* Sr$_{3}$Ag$_{8}$In$_{3}$ in C2/m, monoclinic, neutral silver monovacancy (6-fold site), 28-atom cell: r2SCAN+D3(BJ)-ATM DOS near E$_{F}$ (about ±0.4 eV) 0.438 states/eV per atom
* Au$_{4}$Ag$_{5}$InSn$_{2}$ in P3m1, trigonal, neutral tin antisite on the indium site, 48-atom cell: r²SCAN DOS near E$_{F}$ (about ±0.4 eV) 0.295 states/eV per atom
* SrZn$_{2}$InGa in I4mm, tetragonal: GGA-PBEsol DOS near E$_{F}$ (about ±0.4 eV) 0.361 states/eV per atom
* Ru$_{2}$CoAl$_{3}$ in I4/mmm, tetragonal, iron incorporated on the cobalt sublattice, 12.5% Fe: HSE12s DOS near E$_{F}$ (about ±0.4 eV) 0.258 states/eV per atom, spin polarization near the Fermi level -14.47 %, cell spin magnetic moment 10.98 μB, maximum local spin moment 3.262 μB
* MgAgF$_{4}$ in P2$_{1}$/c, monoclinic, neutral magnesium monovacancy, 24-atom cell: r²SCAN (remark: doubtful: the average over energy may be far from the value at the Fermi level itself, and can even change the other way) DOS near E$_{F}$ (about ±0.4 eV) 0.328 states/eV per atom
* ScAu2Al in Fm-3m, neutral Al vacancy, 32-atom cell: HISS DOS near E$_{F}$ (about ±0.4 eV) 0.359 states/eV per atom
* SnPtGe in F$\bar{4}$3m, cubic, neutral germanium monovacancy, 24-atom cell: rSCAN DOS near E$_{F}$ (about ±0.4 eV) 0.332 states/eV per atom
* In5Sn2 in C2/m, neutral Sn vacancy, 28-atom cell: GGA-PBEsol DOS near E$_{F}$ (about ±0.4 eV) 0.467 states/eV per atom